First-principles data

When the point defect Va_Ti (q = 0) (12-fold site) in Ti3B2 (P4/mbm, tetragonal) (30-atom cell) is calculated with PBEsol, the electronic density of states near the Fermi level (within about 0.4 eV) is 0.848 states/eV per atom.
We ran vdW-DF2 on HfSc2MnRu2 (I4/mmm, tetragonal) and found that its electronic density of states near the Fermi level (within about 0.4 eV) is 0.813 states/eV per atom, its electron spin polarization in an energy window around EF is -44.84 % and its highest spin magnetic moment among all atomic sites is 1.783 Bohr magnetons.